Simulation summary

Within r²SCAN+rVV10 shifted to the HSE06 gap, C13H10N2O4 (P21, no. 4) is found to have a static refractive index n(0) of 1.80, a clamped-ion dielectric permittivity ε(∞) of 3.25, a refractive index n (λ = 589 nm) of 1.86, an optical birefringence (λ → ∞) of 0.111, a birefringence at a wavelength of 589 nm of 0.129 and a Vd of 19.
Rb6AmO6 (R-3) was studied in r²SCAN shifted to the HSE06 gap, where its static refractive index n(0) equals 1.83, its clamped-ion dielectric permittivity ε(∞) equals 3.34, its refractive index n (λ = 589 nm) equals 1.95, its optical birefringence (λ → ∞) equals 0.040, its birefringence at a wavelength of 589 nm equals 0.110 and its optical absorption edge at 1 μm⁻¹ (direct transitions only) equals 2.20 eV.
Cs2Re2S5 (R-3c, no. 167) was studied in r²SCAN+rVV10 shifted to the HSE06 gap, where its static refractive index n(0) equals 2.48, its clamped-ion dielectric permittivity ε(∞) equals 6.13, its refractive index n (λ = 589 nm) equals 2.71, its optical birefringence (λ → ∞) equals 0.031, its birefringence at a wavelength of 589 nm equals 0.079 and its optical absorption edge at 1 μm⁻¹ (direct transitions only) equals 1.90 eV.
Within r²SCAN+rVV10 shifted to the HSE06 gap, Cs4HTeI (I4mm, no. 107) is found to have a static refractive index n(0) of 1.88, a clamped-ion dielectric permittivity ε(∞) of 3.53, a refractive index n (λ = 589 nm) of 1.97, an optical birefringence (λ → ∞) of 0.007, a birefringence at a wavelength of 589 nm of 0.006 and a Vd of 11.
spherocobaltite (CoCO3) was studied in r²SCAN+U shifted to the HSE06 gap, where its static refractive index n(0) equals 1.80, its clamped-ion dielectric permittivity ε(∞) equals 3.25, its refractive index n (λ = 589 nm) equals 1.83, its optical birefringence (λ → ∞) equals 0.216, its birefringence at a wavelength of 589 nm equals 0.229 and its Vd equals 47. In experiments on it, the refractive index is 1.6 (at 589 nm, along c, 298 K) and the size of the birefringence is 0.254 (sphaerocobaltite).
hexagonal RbMnCl3 (P63/mmc, no. 194) was studied in r²SCAN+U+rVV10 shifted to the HSE06 gap, where its static refractive index n(0) equals 1.73, its clamped-ion dielectric permittivity ε(∞) equals 3.01, its refractive index n (λ = 589 nm) equals 1.76, its optical birefringence (λ → ∞) equals 0.008, its birefringence at a wavelength of 589 nm equals 0.008 and its Vd equals 40. Measurements on it find a refractive index of 1.6923 (hexagonal, at 579.1 nm, in the basal plane).
Within r²SCAN shifted to the HSE06 gap, In3Ga2F9 (R-3c, no. 167) is found to have a static refractive index n(0) of 1.79, a clamped-ion dielectric permittivity ε(∞) of 3.20, a refractive index n (λ = 589 nm) of 1.85, an optical birefringence (λ → ∞) of 0.022, a birefringence at a wavelength of 589 nm of 0.024 and a Vd of 18.
Within r²SCAN+rVV10 shifted to the HSE06 gap, Sr2CeS4 (Pbam, no. 55) is found to have a static refractive index n(0) of 2.34, a clamped-ion dielectric permittivity ε(∞) of 5.49, a refractive index n (λ = 589 nm) of 2.57, an optical birefringence (λ → ∞) of 0.084, a birefringence at a wavelength of 589 nm of 0.135 and an optical absorption edge at 1 μm⁻¹ (direct transitions only) of 2.48 eV.
CdZn3Se4 (Amm2, no. 38) was studied in r²SCAN+rVV10 shifted to the HSE06 gap, where its static refractive index n(0) equals 2.48, its clamped-ion dielectric permittivity ε(∞) equals 6.15, its refractive index n (λ = 589 nm) equals 2.75, its optical birefringence (λ → ∞) equals 0.009, its birefringence at a wavelength of 589 nm equals 0.012 and its optical absorption edge at 1 μm⁻¹ (direct transitions only) equals 2.12 eV.
Within r²SCAN shifted to the HSE06 gap, Li2ZnF4 (C2/m, no. 12) is found to have a static refractive index n(0) of 1.38, a clamped-ion dielectric permittivity ε(∞) of 1.92, a refractive index n (λ = 589 nm) of 1.39, an optical birefringence (λ → ∞) of 0.021, a birefringence at a wavelength of 589 nm of 0.022 and a Vd of 100.
Sr3Th2HfP6 (C2/m) was studied in r²SCAN+rVV10 shifted to the HSE06 gap, where its static refractive index n(0) equals 3.49, its clamped-ion dielectric permittivity ε(∞) equals 12.2, its refractive index n (λ = 589 nm) equals 3.58, its optical birefringence (λ → ∞) equals 0.328, its birefringence at a wavelength of 589 nm equals 0.568 and its optical absorption edge at 1 μm⁻¹ (direct transitions only) equals 1.04 eV.
Within r²SCAN+rVV10 shifted to the HSE06 gap, KSb5S8 (Pc, no. 7) is found to have a static refractive index n(0) of 2.97, a clamped-ion dielectric permittivity ε(∞) of 8.83, a refractive index n (λ = 589 nm) of 3.49, an optical birefringence (λ → ∞) of 0.381, a birefringence at a wavelength of 589 nm of 0.637 and an optical absorption edge at 1 μm⁻¹ (direct transitions only) of 2.25 eV.
RbCuVCl6 (C2) was studied in r²SCAN+U+rVV10 shifted to the HSE06 gap, where its static refractive index n(0) equals 1.78, its clamped-ion dielectric permittivity ε(∞) equals 3.18, its refractive index n (λ = 589 nm) equals 1.85, its optical birefringence (λ → ∞) equals 0.144, its birefringence at a wavelength of 589 nm equals 0.192 and its optical absorption edge at 1 μm⁻¹ (direct transitions only) equals 2.62 eV.
Within r²SCAN+U shifted to the HSE06 gap, Cu2MnPaO6 (P1) is found to have a static refractive index n(0) of 2.32, a clamped-ion dielectric permittivity ε(∞) of 5.40, a refractive index n (λ = 589 nm) of 2.47, an optical birefringence (λ → ∞) of 0.251, a birefringence at a wavelength of 589 nm of 0.294 and a Vd of 9.2.
Within r²SCAN+rVV10 shifted to the HSE06 gap, LiTlSnSe2 (C2/m, no. 12) is found to have a static refractive index n(0) of 3.08, a clamped-ion dielectric permittivity ε(∞) of 9.49, a refractive index n (λ = 589 nm) of 4.00, an optical birefringence (λ → ∞) of 0.342, a birefringence at a wavelength of 589 nm of 1.436 and an optical absorption edge at 1 μm⁻¹ (direct transitions only) of 1.47 eV.
BaBi2Se4 (Cmcm, no. 63) was studied in r²SCAN+rVV10 shifted to the HSE06 gap, where its static refractive index n(0) equals 3.51, its clamped-ion dielectric permittivity ε(∞) equals 12.3, its refractive index n (λ = 589 nm) equals 4.51, its optical birefringence (λ → ∞) equals 0.291, its birefringence at a wavelength of 589 nm equals 0.891 and its optical absorption edge at 1 μm⁻¹ (direct transitions only) equals 1.36 eV.